Computed values

At the HSEsol level, the (001) face of Au6Cu5 [Immm] (slab thickness = 17.8 Å) shows a work function Φ of 5.0 eV. At the DFT-HSE06 level, the (010) face of CuLa3Pt [C2/m] (slab thickness = 8.1 Å) shows a work function Φ of 2.8 eV. At the r²SCAN+SOC level, the (001) surface of Ca3Pd2As4 [C2/m] (16.1 Å film) shows a work function Φ of 4.2 eV. At the DFT-PBEsol level, a neutral N vacancy (VN) (next to 4 Ge) in Ge4HfN8Si [R3m] (28-atom cell, μ_i = μ_i(pure element)) shows a defect formation enthalpy ΔH_f of 2.6 eV. According to DFT-PBEsol, a P substitutional on Si (PSi) (site 5 of 8) in CGeSi8 [Imm2] (sublattice concentration 1/40) has a near-Fermi-level density of states (DOS, window half-width ≈ 0.4 eV) of 0.142 states/eV per atom. According to DFT-r2SCAN, GaRhV2 [I4/mmm] has a near-Fermi-level density of states (DOS, window half-width ≈ 0.2 eV) of 0.581 states/eV per atom. At the DFT (LDA) level, a neutral Se vacancy (VSe) (next to 1 Sn and 2 Zr) in Hf2Se10Sn2Zr [P-1] (30-atom cell, μ_i = μ_i(pure element)) (remark: doubtful: it includes the strain energy of another functional's geometry) shows a defect formation enthalpy ΔH_f of 1.3 eV. According to r²SCAN+rVV10, La3Co3Ni3As5P [P2] (far pair) has a near-Fermi-level density of states (DOS, window half-width ≈ 0.4 eV) of 0.558 states/eV per atom.